DFT results

| formula | symmetry | case | functional | remark | result |
|---|---|---|---|---|---|
| W(NtBu)2(NMe2)2 adsorbed on α-cristobalite SiO2(101) with 4.9 single silanols per nm² | - | coverage 0.61 × 10¹⁴ cm⁻², molecular state | r²SCAN+rVV10 | - | energy cost of deforming the surface to its adsorbed geometry 0.30 eV; ΔE_def of the adsorbate 0.18 eV; ΔE_int of the deformed adsorbate and slab -1.57 eV; adsorption energy contribution from nonlocal vdW correlation -0.59 eV |
| diamond cubic Si | No. 227 | nearest-neighbor Al(Si)–Au(Si) pair, total magnetic moment 1 μB for q = -1 and 0 μB for q = -2 | r²SCAN | one charge would lose its carrier to a band; such values missed their lab check | reorganisation energy λ for q = -1, starting at the q = -2 equilibrium geometry 0.08 eV; Huang–Rhys factor in charge state -1, starting from the geometry of charge state -2 5.4; ħω_eff, charge state q = -1, along the -1/-2 configuration coordinate 15 meV; reorganisation energy λ for q = -2, starting at the q = -1 equilibrium geometry 0.11 eV; Huang–Rhys factor in charge state -2, starting from the geometry of charge state -1 7.4; ħω_eff, charge state q = -2, along the -1/-2 configuration coordinate 15 meV |
| bare cobalt(0001) | - | reaction EtOH → OEt* + H* (by O-H scission; EtOH = ethanol), 0.84 nm² slab cell, gas phase at 10 Pa | transition-state theory on r²SCAN+rVV10 | this method missed its lab check on sticking probabilities; assumes that the H is carried off; with estimated vibrations | log10 of the net turnover frequency in s⁻¹ at 150 °C, neglecting competing reactions 0.8; log10 of the net turnover frequency in s⁻¹ at 250 °C, neglecting competing reactions 0.8; log10 of the net turnover frequency in s⁻¹ at 350 °C, neglecting competing reactions 0.9; log10 of the net turnover frequency in s⁻¹ at 450 °C, neglecting competing reactions 1.0 |
| V_O + N near the interface of a-Al2O3 on a-InGaZn4O7 | - | 1.0 Å deep in a-InGaZn4O7, measured from interface 1 | HSE | one site in one model; a metastable level; includes a wider rearrangement of the stack; this method missed its lab check | (+1/0) charge transition level above the VBM of amorphous InGaZn4O7 1.23 eV |
| underdense amorphous InGaZnO4 of density 4.75 g/cm³ | - | O atom (of a hydroxyl; neighbours Ga at 1.93 Å (which has 4 O), In at 2.13 Å (5 O); H at 1.000 Å; 1.0 Å from the defect) at interstitial H (charge -1; as a hydroxyl; nearest metals Ga at 2.4 Å, In at 2.5 Å, Zn at 2.7 Å, In at 2.9 Å and In at 3.0 Å) | r²SCAN | not checked against measurements; a learned potential made the glass; metals trap two of the electrons, and in HSE06 such forms are almost never as stable as charge +1; without the cell's charged background, about 0.2 eV higher per unit of positive charge; with the core hole its sign may differ | initial-state O 1s core-level binding energy shift relative to the O average in the defect-free film 0.17 eV; O 1s BE shift (initial state only, same atom, defective minus pristine) 0.82 eV |
| process e⁻ + RuH2(CO)4 → RuH2(CO)3⁻ + CO (DEA, gas phase) | - | - | B2GP-PLYP-D3(BJ)//ωB97X-D3(BJ) | not checked against measurements | Eth (thermochemical, 0 K) -0.09 eV |
| unsupported (-101) nanosheet comprising 8 cationic layers of m-HfO2 (P21/c) | - | double-sided H2O adsorption, 3 per side per 35 Å² cell | one-shot HSE06 on r²SCAN+rVV10 orbitals and geometries | not checked against measurements; sensitive to the arrangement of H; the k-mesh can miss a band edge | electron affinity (EA) from the bulk conduction band minimum, higher-vacuum-level face 1.37 eV; electron affinity from the bulk CBM at the surface with the lower vacuum level 1.30 eV |
| TiN(111), with a full layer of O in the places of the next N, and H on one O in three | - | F atom (in C4HF5, which has no bond to the surface; bonded to C; F-C 1.34 Å) of reacted hexafluorobutadiene (split into C4HF5 (with H from the slab, with no bond to the surface) and HF (with H from the slab, with no bond to the surface)), coverage 1.08 per nm² | PBEsol ΔSCF on r²SCAN+rVV10 geometries | its lab check passed, but had no case like this; an idealized termination; other products may be lower; a charge-transfer final state, so the main line may lie higher | Fermi-referenced F 1s XPS binding energy calibrated to a single measured peak 687.23 eV |
| hydrogenated amorphous SiC with 42 atomic percent hydrogen (simulated as Si40C44H60) | - | reaction Si-Si + HF → Si-F + H-Si of one molecule with one Si-Si bond, at one 2.49 Å bond picked for a low product, with the attacked Si bonded to 1 H, 2 C and 1 Si, and the leaving Si to 3 C and 1 Si at angles of 98°, 107° and 135° to the bond, with the molecule beside it, before it reacts | r²SCAN+rVV10 | the glass is a bond-switching model | q_Bader(attacked Si) 2.13 e; QTAIM charge of the leaving Si atom 1.84 e; Bader charge q of the F from the incoming molecule -0.79 e; QTAIM charge of the transferred H atom 0.72 e |
| substrate-free ZrO2 film 6 cation layers thick, cut parallel to the (100) plane of the antipolar Pbca crystal | - | indexed with a = 10.1 Å, b = 5.3 Å, c = 5.1 Å, coverage of 4 H2O per 27 Å² on each surface | r²SCAN+rVV10 | not checked against measurements; some molecules are loosely bound and turn easily; sensitive to the arrangement of H | magnitude of the vacuum-level step across the film 0.01 eV; ionisation energy change ΔIE from the bare film (bulk band-edge reference, two-face average) 0.17 eV |
| krypton–tungsten neutral-atom pair in isolation | - | stationary W atom bombarded by Kr at the stated lab energy, classical treatment, repulsive wall only, lowest state found | scalar-relativistic r²SCAN | not checked against measurements | nuclear stopping cross-section Sn(E) at E = 146 eV 319 eV Å²; nuclear stopping cross-section Sn(E) at E = 437 eV 605 eV Å²; nuclear stopping cross-section Sn(E) at E = 1456 eV 1130 eV Å²; nuclear stopping cross-section Sn(E) at E = 4367 eV 1870 eV Å² |
| F⁻ + PF2⁺ ion-pair channel of gas-phase PF3 under electron impact | - | - | CCSD(T)//ωB97X-D3(BJ) | not checked against measurements | Eth (thermochemical, 0 K) 11.12 eV |